{"compound": "matlockite-type ClNdO", "method": "HSE06, without spin-orbit coupling", "remark": "4f levels left out", "calculated band gap in the photodiode [eV]": 6.06}
{"compound": "Bi₂MgO₄", "space_group": "No. 12", "method": "HSE06, with r2SCAN's spin-orbit correction", "calculated band gap in the photodiode [eV]": 3.15}
{"compound": "Mg₃S₂Se", "space_group": "No. 164", "system": "wavelength: 213, thickness: 1200, diameter: 40, bias: 3, gap: HSE06, bands: semilocal", "method": "HSE06, with r2SCAN's spin-orbit correction", "calculated band gap in the photodiode [eV]": 2.81}
{"compound": "Ag₂Ba₂Se₃", "space_group": "No. 12", "system": "wavelength: 850, thickness: 1500, diameter: 30, bias: 3, gap: HSE06, bands: hse06", "method": "HSE06, with r2SCAN's spin-orbit correction", "calculated band gap in the photodiode [eV]": 1.79}
{"compound": "LaO₆SbSr₂", "space_group": "No. 14", "method": "HSE06, with r2SCAN's spin-orbit correction", "calculated band gap in the photodiode [eV]": 5.59}
{"compound": "ordered Sc₀.₂₅Al₀.₇₅N", "space_group": "No. 31", "system": "wavelength: 670, thickness: 2500, diameter: 30, bias: 5, gap: HSE06, bands: semilocal", "method": "HSE06, without spin-orbit coupling", "calculated band gap in the photodiode [eV]": 5.05}
{"compound": "BaAg4Te3", "space_group": "P4/mmm", "method": "HSE06, with r2SCAN's spin-orbit correction", "calculated band gap in the photodiode [eV]": 0.66}
{"compound": "KMgBO3", "space_group": "P213", "method": "HSE06, without spin-orbit coupling", "calculated band gap in the photodiode [eV]": 6.23}
{"compound": "GeLi₈O₆", "space_group": "No. 185", "method": "HSE06, with r2SCAN's spin-orbit correction", "calculated band gap in the photodiode [eV]": 5.49}
{"compound": "Ag₂GeHgS₃Se", "space_group": "No. 7", "system": "wavelength: 940, thickness: 600, diameter: 5, bias: 1.2, gap: HSE06, bands: hse06", "method": "HSE06, with r2SCAN's spin-orbit correction", "calculated band gap in the photodiode [eV]": 1.41}
{"compound": "Bi4MgO9", "space_group": "P2/c", "method": "HSE06, with r2SCAN's spin-orbit correction", "calculated band gap in the photodiode [eV]": 2.39}
{"compound": "Al₃Cl₁₂Y", "space_group": "No. 151", "method": "HSE06, with r2SCAN's spin-orbit correction", "calculated band gap in the photodiode [eV]": 5.55}
{"compound": "Ca₃CdO₄", "space_group": "No. 44", "system": "wavelength: 248, thickness: 2000, diameter: 50, bias: 3, gap: HSE06, bands: semilocal, electron mobility: 50", "method": "HSE06, with r2SCAN's spin-orbit correction", "remark": "with an input set by hand", "calculated band gap in the photodiode [eV]": 3.39}
{"compound": "BaCuS₃Y", "space_group": "No. 63", "method": "HSE06, with r2SCAN's spin-orbit correction", "calculated band gap in the photodiode [eV]": 2.15}
{"compound": "N₃ScY₂", "space_group": "No. 164", "method": "HSE06, with r2SCAN's spin-orbit correction", "calculated band gap in the photodiode [eV]": 0.97}
{"compound": "RaNiO2", "space_group": "Cmcm", "method": "HSE06, with r2SCAN's spin-orbit correction", "calculated band gap in the photodiode [eV]": 2.66}